Q: What does ωB97X-D3(BJ) give for the silylation channel of the gas-phase ReCl5 + SiH4 reaction leading to Re(SiH3)Cl4 + HCl?
A: The interatomic distance R(Re-Si) of the newly created bond in the first product is 2.48 angstrom, the Re–Si Mayer bond order in the first product (new bond) is 0.94, the first product's Hirshfeld charge on rhenium is 0.35 e, the length of the new hydrogen–chlorine bond in the second reaction product is 1.28 angstrom and the MBO(H–Cl) for the new bond in the second product is 0.99.